formula  space group  case  functional  result  experiment
Fe₅Ge₆Te₆  P3̄m1, No. 164  double counting: fixed, bands: r2scan, kelvin: 600  r2SCAN+DMFT at 600 K with a fixed double counting, paramagnetic, with an assumed rate for phonons  DMFT resistivity at 600 K 302 μΩ-cm; paramagnetic DMFT Seebeck coefficient at 600 K 17 μV/K  -
Cs3Ga2Sb3  P-62m  element: Ga  r2SCAN+rVV10  V_zz(Ga) 14.66 10²¹ V/m²; field-gradient asymmetry (V_xx − V_yy)/V_zz at the Ga nucleus 0.00; ⁶⁹Ga quadrupolar coupling constant C_Q 60.63 MHz; NQR frequency ν_NQR of gallium-69 30.31 MHz  -
SnBi2Sb2  R-3m  (20-25) surface  r2SCAN+rVV10  surface energy per unit area 0.4 J m-2  -
MoKRbO₄  C2/m, No. 12  -  r2SCAN+rVV10  formation energy -2.3 eV per atom  -
ordered Mg₀.₂₅Zn₀.₇₅O  P4̄3m, No. 215  temperature: 300  Boltzmann equation in r2SCAN  orientation-averaged phonon thermal conductivity at 300 K from r²SCAN Boltzmann transport calculations 34.42 W/m-K; lattice thermal conductivity along the least conductive direction at 300 K (r2SCAN) 34.4 W/m-K; κ_L,max/κ_L,min at 300 K (r2SCAN, BTE) 1.00; average relative linewidth ⟨Γ/ω⟩ at 300 K from the r2SCAN phonon Boltzmann equation 1.03 %; relative coherence contribution to the lattice thermal conductivity at 300 K (BTE, r2SCAN) 1.30 %  -
CoMnAs  F4̄3m, No. 216  -  a learned potential, quasi-harmonic to first order, on a structure that the potential relaxed and DFT didn't  coefficient of linear thermal expansion parallel to c at 300 K (machine learning force field) 12.1 ×10⁻⁶ K⁻¹  -
Cu₄AgYO₈  I4̄, No. 82  -  HSE  theoretical electronic band gap 1.3 eV  -
NiMg₄O₅  R3̄m, No. 166  -  r2SCAN+U  formation energy -2.7 eV per atom  -
Sb₂Se₂S  R3̄m, No. 166  -  r2SCAN+rVV10  average volume per atom 26 Å^3/atom  -
AlTiOs₂  Fm3̄m, No. 225  (331) face  GGA-PBEsol  surface energy per unit area 3.1 J m-2  -
AlLa₃Po₆  Cmc2₁, No. 36  -  r²SCAN  formation energy -1.2 eV per atom  -
molybdenum trioxide (MoO₃)  Pna2₁, No. 33  -  r2SCAN+U  formation energy -1.9 eV per atom  MoO3 (orthorhombic MoO3 type, Pnma): formation enthalpy -180.3 kcal/mol (298 K)
CrVO2(OH)2  Pmn21  -  HSE  theoretical direct band gap 2.42 eV  -
Al₅Zn₂Cu₅  R3̄m, No. 166  -  r2SCAN, from the optical spectrum  intraband plasma frequency 7.04 eV  -
copper iron selenide (CuFeSe₂)  P4̄m2, No. 115  -  HSEsol  theoretical electronic band gap 1.3 eV  -
ReTeS  F4̄3m, No. 216  -  r2SCAN+rVV10  volumetric mass density 8.98 g/cm^3; energy relative to the most stable decomposition products -30 meV per atom; cohesive energy 4.97 eV per atom  -
Pd3Se4  C2/m  -  anisotropic Eliashberg theory in r2SCAN  T_c (anisotropic Eliashberg, r2SCAN) 0.7 K  -
Cu₅O₁₀P₂  P1̄, No. 2  -  r2SCAN+U, with HSE06's ε∞  max. Gamma-point phonon frequency (incl. LO/TO splitting) 1199 cm⁻¹; Δn(0) 0.5  -
Co₂Y₃B₂N₃  I4/mmm, No. 139  -  isotropic Eliashberg theory in r2SCAN  isotropic Eliashberg T_c (r2SCAN, SOC-corrected where applicable) 0.0 K  -
ordered In₀.₅Al₀.₅F₃  R3̄, No. 148  (101̄0) face  r²SCAN  surface energy per unit area 1.0 J m-2  -
Cr₂Co₄O₉  P321, No. 150  -  r²SCAN  maximum on-site magnetic moment 2.31 μ_B; μ_0M 0.00 T; E(lowest non-FM order) − E(FM) -90 meV per magnetic atom  -
beta-lutetium pyrosilicate  -  (110) face  r²SCAN  surface energy per unit area 1.2 J m-2  -
Nb4Ru7ZnIn4  P-43m  temperature: 300  Boltzmann equation in PET-MAD, on a structure that the potential relaxed and DFT didn't  MLIP-BTE ratio of four-phonon to total scattering for heat-conducting modes at T = 300 K 4.2 %; MLIP-BTE mean free path Λ_50 at 50% thermal conductivity accumulation at 300 K 29.7 nm; κ_ph(300 K) along a from Boltzmann transport with a machine-learned force field 5.91 W/m-K; b-axis lattice thermal conductivity at 300 K (machine-learned interatomic potential, phonon BTE) 5.91 W/m-K; lattice thermal conductivity along [001] at 300 K obtained by solving the BTE with MLIP force constants 5.91 W/m-K  -
Ga₄As₃N  P4̄3m, No. 215  -  r²SCAN  formation energy -0.3 eV per atom  -